rev-vdW-DF2 with HSE06 band edges predicts that Si_i in rutile TiO2 (P42/mnm, no. 136) (using elemental reference phases for the atomic chemical potentials) (remark: a lower state may be missing; not checked against measurements) has a formation energy with Fermi level in mid gap of -5.15 eV and a most stable charge with Fermi level in mid gap of 4 e.

HSE06 hybrid DFT gives As_Zr in ordered Hf0.5Zr0.5O2 (P-1, no. 2) (atomically ordered alloy, each species in equilibrium with its pure elemental phase) (remark: a hybrid suits this metal reservoir poorly; not checked against measurements) a formation energy with Fermi level in mid gap of 8.15 eV, a most stable charge with Fermi level in mid gap of -1 e, a formation energy with Fermi level at valence band top (charge +1) of 6.21 eV and a formation energy with Fermi level at valence band top (charge -1) of 10.87 eV.

r2SCAN with HSE06 band edges gives As_Nb in ferroelectric LiNbO3 (using elemental reference phases for the atomic chemical potentials) (remark: not checked against measurements) a formation energy with Fermi level in mid gap of 6.34 eV and a most stable charge with Fermi level in mid gap of 0.00 e.

r2SCAN+rVV10 with HSE06 band edges gives Sn_As in As2Se3 (C2/m, no. 12) (4i Wyckoff site, 6 Se neighbours, mean distance 2.68 Å, chemical potentials set to the elemental phases) (remark: not checked against measurements) a formation energy with Fermi level in mid gap of -0.65 eV and a most stable charge with Fermi level in mid gap of 1 e.

rev-vdW-DF2 with HSE06 band edges predicts that Zn_i in 2H-MoS2 (using elemental reference phases for the atomic chemical potentials) (remark: a lower state may be missing; not checked against measurements) has a formation energy with Fermi level in mid gap of 1.42 eV and a most stable charge with Fermi level in mid gap of 0.00 e.

rev-vdW-DF2 with HSE06 band edges gives Bi_Ga in GaAs (using elemental reference phases for the atomic chemical potentials) (remark: not checked against measurements) a formation energy with Fermi level in mid gap of 2.45 eV and a most stable charge with Fermi level in mid gap of 1 e.

rev-vdW-DF2 with HSE06 band edges predicts that Au_Cu in cuprite (Cu2O) (using elemental reference phases for the atomic chemical potentials) (remark: not checked against measurements) has a formation energy with Fermi level in mid gap of 0.89 eV and a most stable charge with Fermi level in mid gap of 0.00 e.

r2SCAN with HSE06 band edges gives I on C's site in 3C-SiC (F-43m) (with the pure elements as reservoirs) (remark: not converged with the cell's size; an unsure finite-size correction; not checked against measurements) a formation energy with Fermi level in mid gap of 7.76 eV and a most stable charge with Fermi level in mid gap of 3 e.

HSE06 hybrid DFT gives N_i in ordered InAs0.25P0.75 (P-43m, no. 215) (atomically ordered alloy, each species in equilibrium with its pure elemental phase) (remark: a lower state may be missing; not checked against measurements) a formation energy with Fermi level in mid gap of 2.54 eV, a most stable charge with Fermi level in mid gap of 0.00 e, a formation energy with Fermi level at valence band top (charge +1) of 2.22 eV and a formation energy with Fermi level at valence band top (charge 0) of 2.54 eV.

rev-vdW-DF2 with HSE06 band edges gives Zn_Te in α-TeO2 (using elemental reference phases for the atomic chemical potentials) (remark: not checked against measurements) a formation energy with Fermi level in mid gap of -0.09 eV and a most stable charge with Fermi level in mid gap of -2 e.

HSE06 hybrid DFT predicts that Hf_Zr in t-ZrO2 (using elemental reference phases for the atomic chemical potentials) (remark: a hybrid suits this metal reservoir poorly; not checked against measurements) has a formation energy with Fermi level in mid gap of -0.06 eV, a most stable charge with Fermi level in mid gap of 0.00 e, a formation energy with Fermi level at valence band top (charge +2) of -2.85 eV and a formation energy with Fermi level at valence band top (charge 0) of -0.06 eV.